Simulation summary

## NbCl₅ adsorbed on Si-terminated NbSi₂(101̄2) precovered with 7.8 Cl per nm², A = 1.53 nm²
rev-vdW-DF2 results
remark: the surface itself rearranges; the layer has a lower arrangement that the search missed
longest Nb-Cl bond length within the adsorbate: 2.33 Å